tetragonal Ca2Pt3ZnSi4 (calcium platinum zinc silicide) (P-4m2, no. 115) was studied in r²SCAN, where its lattice constant a equals 4.163 Å and its lattice constant c equals 10.05 Å. monoclinic Ga6PAs5 (C2, no. 5) was studied in HSE, where its lattice constant a equals 12.62 Å, its lattice constant b equals 5.644 Å, its lattice constant c equals 7.985 Å, its density equals 5.070 g/cm³, its mean distance to the nearest neighbour equals 2.423 Å and its β of the conventional cell equals 108.4 °. Within r²SCAN, triclinic intermetallic LaY2Ni2Au2 (P-1, no. 2) is found to have a density of states within about 0.4 eV of the Fermi level of 0.672 states/eV per atom and an energy of mixing from La3Ni2Au2 and Y3Ni2Au2 in the C2/m structure of 15.38 meV/atom. Ru substituting for Lu in M-type LuTaO4 (C2/c) (1 in 4) was studied in MS-B86bl (remark: doubtful: it includes the strain energy of another functional's geometry), where its substitution energy equals 9.35 eV. Within r²SCAN, La_{Ba} in trigonal Ba2SrS3 (barium strontium sulfide) (P-3m1, no. 164) (1 in 18) is found to have a computed widest gap near the Fermi level of 2.575 eV and a computed gap between filled and empty levels of 0.000 eV. The (100) surface of orthorhombic VNiSi (vanadium nickel silicide) (Pnma, no. 62) (11.8 Å film) was studied in PET-OMat-S (machine-learned potential), where its surface energy equals 2.92 J/m2. The (100) surface of BaSrRhO3 (C2/m) (19.6 Å film) was studied in HSE12s, where its computed band gap equals 0.00 eV. half-Heusler TaCoSn (F-43m) was studied in GGA-PBEsol, where its bulk modulus equals 182 GPa. Within HSE, the (100) surface of tetragonal NaAg2Cl3 (sodium silver chloride) (I4/mmm, no. 139) (7.8 Å film) is found to have a mean distance to the nearest neighbour of 2.675 Å, a distance between the film's outermost nuclei of 6.215 Å and a shortest distance between two atoms of 2.607 Å. Within r²SCAN, O_{N} (next to 6 Ti) in tetragonal HfTi2N3 (hafnium titanium nitride) (P4/nmm, no. 129) (1 in 24) is found to have a density of states within about 0.4 eV of the Fermi level of 0.384 states/eV per atom. geikielite (MgTiO3) (R-3, no. 148) was studied in HSE, where its computed widest gap near the Fermi level equals 5.301 eV and its computed gap between filled and empty levels equals 5.301 eV. As measured, MgTiO3 (R-3) has a band gap of 3.7 eV (geikielite). orthorhombic intermetallic TaVCo10Cu4 (Cmmm, no. 65) was studied in PET-OMat-S (machine-learned potential), where its volume equals 11.5 Å³/atom. a trigonal K2SiH6(11-20) slab (7.9 Å film) was studied in r2SCAN+D4, where its ionization potential equals 3.99 eV. Within r²SCAN, In_{Ti} (q = 0) in cubic intermetallic Ti3In (Pm-3n, no. 223) (32-atom cell) is found to have a mean outward shift of the defect site's first shell of neighbours of 0.044 Å and a largest shift of a host atom of 0.139 Å. GdFeO3-type BiMnO3 was studied in r²SCAN, where its volume equals 11.9 Å³/atom. Within r2SCAN+rVV10, Ta_{Y} (15-fold site) in hexagonal Y2Co12P7 (yttrium cobalt phosphide) (P-6, no. 174) (1 in 4) (remark: doubtful: the cells may differ in a second way, such as a distortion that only some of them made, so their differences needn't come from the stated change) is found to have a net spin moment of the cell of 16.05 μB. trigonal InSnGaF6 (indium tin gallium fluoride) (P3, no. 143) was studied in SG4 (remark: doubtful: it includes the strain energy of another functional's geometry), where its formation energy equals -2.19 eV/atom. A mercury dopant on a scandium site (site 1 of 4) in Sc₄HfTiO₁₀ (Cm) (1 of 12 replaced) was studied in r²SCAN, where its substitution energy equals 10.91 eV. Within HSE, In_{Mg} (site 2 of 2) in tetragonal intermetallic Ba5CaMg4 (P4/mmm, no. 123) (1 in 16) (remark: doubtful: it includes the strain energy of another functional's geometry) is found to have a substitution energy of -0.91 eV. an orthorhombic intermetallic V2Rh3(001) slab (Immm, no. 71) (20.6 Å film) was studied in GGA-PBEsol, where its work function equals 4.39 eV. monoclinic SnBi2As (tin bismuth arsenide) (C2/m, no. 12) was studied in r²SCAN, where its volume equals 29.1 Å³/atom. O_{Cl} (site 2 of 2) in monoclinic Rb4AuICl2 (P2/m, no. 10) (1 in 8) was studied in r²SCAN, where its substitution energy equals 3.18 eV. Within HSE, the (001) surface of orthorhombic SrCa2Te3 (strontium calcium telluride) (Immm, no. 71) (13.6 Å film) is found to have a surface energy of 0.67 J/m2. V_{Y} (q = 0) in cubic intermetallic LaYOs4 (F-43m, no. 216) (48-atom cell, from the pure elements) was studied in SevenNet-l3i5 (machine-learned potential), where its formation energy equals 1.89 eV.